Computed values

Compound & Symmetry & Functional & Remark & Result \\
\hline
ScZr$_{4}$As$_{5}$ & No. 71 & r²SCAN & - & heat of formation -1.34 eV atom⁻¹ \\
VFeAl & No. 107 & r²SCAN & - & nearest-neighbour bond length d(V–Fe) 2.43 Å; nearest-neighbour bond length d(Fe–Al) 2.58 Å \\
Mg2InN & Cmcm & r²SCAN & elastically unstable & elastic stiffness C44 62.9 GPa; elastic stiffness C55 53.5 GPa; elastic stiffness C66 -0.9 GPa \\
La$_{11}$Ni$_{4}$Sn$_{6}$ & No. 12 & r²SCAN & - & Sn 5s PDOS per atom integrated over occupied states 1.4; centroid of the occupied Sn 5s PDOS (E$_{F}$ = 0) -7.05 eV; Sn 5p PDOS per atom integrated over occupied states 3.0; centroid of the occupied Sn 5p PDOS (E$_{F}$ = 0) -1.63 eV \\
Ag$_{6}$ReF$_{12}$ & No. 148 & r²SCAN & - & mean Ag Bader volume 19.2 Å³; mean Re Bader volume 10.8 Å³; mean F Bader volume 13.9 Å³ \\
Pd$_{2}$GeO$_{6}$ & No. 12 & r2SCAN+rVV10 & - & elastic stiffness C44 73.6 GPa; elastic stiffness C55 95.0 GPa; elastic stiffness C66 82.7 GPa; elastic stiffness C15 80.1 GPa; elastic stiffness C25 36.0 GPa; elastic stiffness C35 86.6 GPa \\
RbAgHfTe$_{3}$ & No. 11 & r2SCAN+rVV10 & - & mean Rb Bader volume 28.5 Å³; mean Ag Bader volume 21.2 Å³; mean Hf Bader volume 15.1 Å³; mean Te Bader volume 41.9 Å³ \\
Mn$_{4}$SnS$_{8}$ & No. 166 & r²SCAN & - & mean Mn Bader volume 9.6 Å³; mean Sn Bader volume 19.1 Å³; mean S Bader volume 26.2 Å³ \\
Zr$_{2}$Rh$_{3}$Pd$_{3}$ & No. 47 & r²SCAN & - & net magnetization 0.097 T; spin polarization at the Fermi level -9 % \\
Ni$_{2}$CrTe$_{3}$ & No. 11 & r2SCAN+rVV10 & metallic, and in good metals electrons carry most of the heat & B/G 1.70; v$_{l}$ 2.96 km/s; transverse elastic wave velocity v$_{t}$ 1.70 km/s; average sound velocity 1.89 km/s; Θ$_{D}$ 200 K; κ$_{min}$ 0.45 W/mK \\
PbCuO$_{2}$Cl & No. 63 & r2SCAN+U & - & EFG V$_{zz}$ (Pb) -0.96 ×10²¹ V/m²; quadrupole asymmetry parameter for lead 0.94; EFG V$_{zz}$ (Cu) -12.5 ×10²¹ V/m²; quadrupole asymmetry parameter for copper 0.09; Cu NQCC (absolute value) 66.5 MHz; Cu NQR frequency ν$_{NQR}$ (highest line) 33.3 MHz \\
Sr(VO)2(PO4)2·4H2O & Cc & r2SCAN+U shifted to the HSE06 gap & - & refractive index extrapolated to infinite wavelength 1.71; ion-clamped dielectric constant 2.92; refractive index at 589 nm 1.73; long-wavelength birefringence 0.134; Δn at 589 nm 0.141; Abbe number V$_{d}$ 50 \\